DFT results

According to r²SCAN, S on Si's site near the interface of pseudomorphic Si0.75Ge0.25 on Si(001) (d = 2.1 Å from interface 1 into Si$_{0.75}$Ge$_{0.25}$, NN: 4 Si) (remark: one site in one model; the same calculation in HSE06 missed its lab check) has a transition level above valence band of Si0.75Ge0.25 (+2/+1) of 0.00 eV and a transition level above valence band of Si0.75Ge0.25 (+1/0) of 0.38 eV. At the TASK level, a Si vacancy near the SiO$_2$/Si$_{0.75}$Ge$_{0.25}$(110) interface (Si$_{0.75}$Ge$_{0.25}$ strained to Si) (d = 8.7 Å from interface 1 into Si$_{0.75}$Ge$_{0.25}$, NN: 4 Si) (remark: one site in one model; one charge is only metastable; the defect moves or rebonds away from this site; a nearby site is lower; a lower state of another sort isn't counted; its rebonding leaves an atom further out short of a bond; not converged with the cell's size; the same calculation in HSE06 missed its lab check) shows a transition level above valence band of Si0.75Ge0.25 (-2/-3) of 0.90 eV.